DFT results

clean tungsten (110) surface, reaction C4H9S* + NH3 → BuSH + NH2* at a full inhibitor layer of butanethiol (bound by BuSH → C4H9S* + ½ H2; 6.1 per nm²), 1.48 nm² surface unit cell / r2SCAN+rVV10 / H–S separation at the saddle point for the bond that forms: 1.52 angstrom / N–H separation at the saddle point for the bond that breaks: 1.42 angstrom / S-W interatomic distance at the TS geometry (min. of 3 bonds broken in the reaction): 2.53 angstrom / longest sulfur–tungsten distance in the transition state among the 3 such bonds broken in the reaction: 3.62 angstrom / lower bound on the imaginary frequency of the transition state: 847 cm-1 / zero-point correction to the TS energy referenced to the separated reactants: -0.05 eV